DFT results

wurtzite ZnO (P6₃mc), In–vacancy defect pair (InZn–VZn), spin-polarized, total moment 2 μB at charge state +1 and 1 μB at charge state 0
functional: r2SCAN
remark: one charge would lose its carrier to a band; depends on the cell's size; from an extrapolated curve; such barriers missed their lab check, and real ones can be far lower
classical e⁻ capture barrier (CCD curve crossing, q_initial = +1): 1.45 eV

oxygen vacancy near the interface of nitridation-treated SiO₂ on the polar surfaces of 4H-SiC, 2.1 Å into the amorphous SiO2 from interface 1, the Si face, (0001), of 4H-SiC against nitrided SiO2, total charge 0, reaction: Si-Si + H2O → Si-OH + H-Si
functional: HISS + transition-state theory with a kT/h prefactor
remark: one path at one site in one model; not checked against measurements
log10 of the forward rate constant (s⁻¹) from the ZPE-corrected barrier at 125 °C: 3.3
log10 of the forward rate constant (s⁻¹) from the ZPE-corrected barrier at 400 °C: 7.5
base-10 logarithm of the reverse rate constant (s⁻¹) including zero-point energy at 125 °C: -23.9
base-10 logarithm of the reverse rate constant (s⁻¹) including zero-point energy at 400 °C: -8.6

amorphous Al2SiO5, reaction Al-O + H2 → Al-H + H-O of one molecule with one Al-O bond, at one 1.92 Å bond picked for a low transition state, with the attacked Al bonded to 5 O, and the leaving O to 3 Al at angles of 124° and 127° to the bond, in the product
functional: r²SCAN+rVV10
remark: a learned potential made the glass
attacked-Al Bader charge: 2.46 e
Bader charge on the leaving O atom: -1.52 e
atoms-in-molecules (AIM) net charge of the molecule's attacking hydrogen: -0.68 e
QTAIM charge of the transferred H atom: 0.59 e

a Ga vacancy with added H near the interface of SiO2 on the polar faces of GaN, 3.3 Å into the GaN from interface 1, the Ga face, (0001), of GaN against SiO2
functional: HISS
remark: one site in one model; a metastable level in HSE06; the defect moves or rebonds away from this site; an unsure charge correction; the same calculation in HSE06 missed its lab check
energy of the +4/+3 transition level relative to the valence-band edge of GaN: 0.78 eV